DFT results

LDA gives Hf substituting for Bi in BiIn3Se6 (space group P21/m) (1 in 4) a computed max. energy gap near EF of 0.738 eV and a computed highest occupied to lowest unoccupied eigenvalue gap of 0.000 eV.
HSE06 gives the (010) surface of YO2 (space group C2/m) (9.3 Å film) a CBM depth below vacuum of 1.05 eV.
r2SCAN+rVV10 gives a two-dimensional crystal of NiRe2O8 (space group P-3m1, No. 164) (2 layers) a computed band gap of 2.94 eV.
optB88-vdW gives Nb2Pt2Ag5Pd3 (space group Cm, No. 8) a DOS near EF (about ±0.4 eV) of 0.659 states/eV per atom.
r2SCAN gives BaRhO6I (space group P312, No. 149) a heat of formation of -1.38 eV per atom.
PBEsol+SOC predicts that a Pb_Mg center in Mg4As3 (space group I-43d, No. 220) (1 in 16) has a DOS near EF (about ±0.4 eV) of 0.477 states/eV per atom.
r2SCAN gives TaV4Si (space group Cmmm) a mean separation ⟨d⟩ between tantalum and its 8 closest neighbors of 2.633 Å.
r2SCAN+D3(BJ) predicts that rocksalt HfN has a DOS near EF (about ±0.4 eV) of 0.298 states/eV per atom.